Calculated properties

Mn2As (space group P4/nmm), (101)-oriented surface, terminated by As over Mn by DFT (r2SCAN) -> E_surf 1.27 J/m2
La2YHfAs4 (space group P2/m), (111)-oriented surface, terminated by As over La2YHfAs2 by r2SCAN+rVV10 -> mean in-plane tensile surface stress 1.4 N/m
perovskite YGaO3, interstitial O, in the growth that favours it most by r2SCAN with HSE06 band edges -> defect formation energy at the valence band maximum (q = +2) 1.92 eV, defect formation energy at the valence band maximum (q = +1) 2.38 eV, defect formation energy at the valence band maximum (q = 0) 3.56 eV, defect formation energy at the valence band maximum (q = -1) 7.28 eV, defect formation energy at the valence band maximum (q = -2) 10.55 eV
Bi2AsS2 (space group C2/m), (20-3) surface, ending in S over S and As, from the bulk band edges by hybrid DFT (HSE06) -> EA 4.63 eV
M'-LuTaO4 (space group P2/c), (11-1) surface, ending in O over O, O and TaO by DFT (r2SCAN) -> Δz of surface O (positive away from the slab center) 0.12 Å
Lu3B5O12 (space group Pmna), Mg replacing Lu, site 8i at 0.14 0.0 0.31 by r2SCAN with HSE06 band edges (remark: further charges may be stable) -> 300 K emission peak width (FWHM) for capture of a CBM electron by the 0 charge state 0.85 eV
MnTa2Te6 (space group C2/m), (20-1)-oriented surface, terminated by Te over 2 Te by r2SCAN+rVV10 -> E_surf 0.22 J/m2
rock-salt MnN (space group Fm-3m), (210) surface, ending in MnN over MnN by DFT (r2SCAN) -> sphere-integrated magnetisation of the outermost manganese atoms 3.60 Bohr magnetons
Mg2SeS (space group R-3m), F on S's site by r2SCAN with HSE06 band edges -> trap level E_t − E_v (0/+1) 2.84 eV, trap depth E_c − E_t (0/+1) 0.05 eV
tungstenite (WS2) (space group P63/mmc), S monovacancy by hybrid DFT (HSE06) (remark: shallow levels aren't counted) -> highest stable charge state 0 e, lowest stable charge state -1 e
scheelite-type YVO4 (space group I41/a), (001)-oriented surface, terminated by 2 O over YV, from the bulk band edges by hybrid DFT (HSE06) -> EA 3.91 eV
CaTi2O4-type MgAl2O4, Li replacing Mg by r2SCAN with HSE06 band edges (remark: further charges may be stable) -> 300 K emission peak width (FWHM) for capture of a CBM electron by the 0 charge state 0.83 eV
Zn2TeSe (space group Cm), Se monovacancy, site 2a at 0.93 0 0.29 by r2SCAN+rVV10 with HSE06 band edges -> trap level E_t − E_v (0/+2) 0.81 eV, trap depth E_c − E_t (0/+2) 1.29 eV, trap level E_t − E_v (−2/0) 1.47 eV, trap depth E_c − E_t (−2/0) 0.63 eV
ZrO2 (space group Pca21), Cu interstitial by r2SCAN with HSE06 band edges (remark: further charges may be stable) -> N_unpaired (q = +3) 0.00, N_unpaired (q = +2) 1, N_unpaired (q = +1) 0.00, N_unpaired (q = -1) 0.00
SrZnPF (space group P4/nmm), P monovacancy, in the growth that favours it most by r2SCAN with HSE06 band edges -> formation energy (E_F = E_g/2) 0.95 eV
Bi12SnO20 (space group I23), Mn replacing Sn by hybrid DFT (HSE06) -> trap level E_t − E_v (+1/+2) 0.46 eV, trap depth E_c − E_t (+1/+2) 3.06 eV, trap level E_t − E_v (−2/+1) 2.02 eV, trap depth E_c − E_t (−2/+1) 1.50 eV